compound; space group; experiment; method; result
P₄S₅; P2₁2₁2₁, no. 19; P4S5 (P21): density = 2.17 g/cm³ (298 K); r²SCAN+rVV10; "calculated density 1.97 g cm⁻³; decomposition energy (negative if stable) 58 meV per atom; cohesive energy Ec 3.43 eV/atom"
BaGdO; P2₁/c, no. 14; -; r2SCAN; "calculated density 4.86 g cm⁻³; cohesive energy Ec 4.99 eV/atom; DOS(EF) 0.23 per eV per atom"
SrYPd₂Bi₃; P4̄m2, no. 115; -; r2SCAN; "calculated density 8.36 g cm⁻³; decomposition energy (negative if stable) 144 meV per atom; cohesive energy Ec 3.68 eV/atom; DOS(EF) 0.39 per eV per atom"
LiLa₂Rh₄As₃; P4̄m2, no. 115; -; r2SCAN; "calculated density 8.46 g cm⁻³; decomposition energy (negative if stable) -7 meV per atom; cohesive energy Ec 5.00 eV/atom; DOS(EF) 0.35 per eV per atom"
ZnAl₂B₂ON₄; P2₁, no. 4; -; r2SCAN; "calculated density 3.59 g cm⁻³; decomposition energy (negative if stable) 89 meV per atom; cohesive energy Ec 5.77 eV/atom"
CuMoO₃; P1̄, no. 2; -; r2SCAN; "calculated density 5.99 g cm⁻³; decomposition energy (negative if stable) 90 meV per atom; cohesive energy Ec 5.18 eV/atom"
PaSc3Ir4Sb4; P-43m; -; r2SCAN; "calculated density 10.29 g cm⁻³; decomposition energy (negative if stable) -2 meV per atom; cohesive energy Ec 5.73 eV/atom; DOS(EF) 0.68 per eV per atom"
Cs₂RhO₃; Immm, no. 71; -; r2SCAN; "calculated density 5.35 g cm⁻³; decomposition energy (negative if stable) 79 meV per atom; cohesive energy Ec 3.72 eV/atom; DOS(EF) 0.33 per eV per atom"